formula & system & theory & remark & ⁷¹Ga quadrupolar coupling constant C_Q [MHz] & EFG asymmetry parameter η \\
\hline
low-density amorphous InGaZnO4 (4.75 g/cm³) & Ga atom (bonded to 4 O; 3.01 Å from the defect) at an O vacancy (charge +2; the missing O was bonded to 1 In and 2 Ga; nearest metals In at 2.0 Å, Ga at 2.7 Å, Ga at 3.0 Å, Ga at 3.2 Å and Ga at 3.7 Å) & r2SCAN & such values missed their lab check; a learned potential made the glass; includes a lasting rearrangement of the glass & 27.9 & 0.43 \\